According to rev-vdW-DF2, an ordered monolayer of the thiol C11H25NS (R-SH → RS* + ½ H2, R = 11-aminoundecyl) on pristine Cu(111) (5.21 molecules per nm², 2 per cell) (remark: without the metal adatoms that real thiolates bind) has a number of gauche dihedrals in the tail chains of 0 per cell, an average number of bonds formed with the substrate of 3 per molecule and an average S(molecule)–Cu(surface) bond distance of 2.40 angstrom.
At the r2SCAN on r2SCAN+rVV10 geometries level, intact adsorbed Ti(NMe2)4 on pristine Ru(0001) (coverage 0.99 per nm²) shows a surface work function in the presence of the adsorbate of 3.19 eV.
According to HSE06 on r2SCAN geometries, an O atom (bonded to 2 In, 1 Ga and 1 Zn at 1.98 to 2.18 Å) in amorphous In-Ga-Zn-O (In:Ga:Zn = 5:1:3) (defect-free, quenched sample 3) (remark: such values missed their lab check; a learned potential made the glass) has a ¹⁷O quadrupolar coupling constant C_Q of 1.73 MHz.
At the r2SCAN+rVV10 level, the etch step F2(g) → 2 F (near the surface, with no covalent bond to it), with none of the surface's bonds parted, where F isn't free, but shares its unpaired electron with O, 2.0 Å away (the first reaction of F2 near the Si-O back bond of (*O)SiF3; once the site has reacted with 2 HF) on α-cristobalite SiO2(101) with 4.9 F per nm² (1.63 nm² cell) shows a zero-point energy change upon adsorption prior to reaction of 0.02 eV and a zero-point contribution to the reaction energy, referenced to the separated reactants and taken to the product of 0.00 eV.